{"compound": "SrCaNi4Sn2", "space_group": "P-6m2", "system": "Sb substituting for Sn, 1 in 8", "method": "GGA-PBEsol", "substitution energy [eV]": -0.37}
{"compound": "Ga7Te10", "space_group": "R32, #155", "system": "aluminum-for-tellurium substitution (site 1 of 5), substitution level 1/20", "method": "r²SCAN", "remark": "doubtful: it includes the strain energy of another functional's geometry", "substitution energy [eV]": 2.63}
{"compound": "La5SnTe4", "space_group": "I4/m, #87", "system": "yttrium-for-lanthanum substitution (next to 1 Sn and 5 Te), substitution level 1/15", "method": "MACE-MPA-0 (machine-learned potential)", "substitution energy [eV]": 0.50}
{"compound": "TiTaSi", "space_group": "P31m, #157", "system": "arsenic-for-silicon substitution (6-fold site), substitution level 1/9", "method": "r²SCAN", "substitution energy [eV]": -0.04}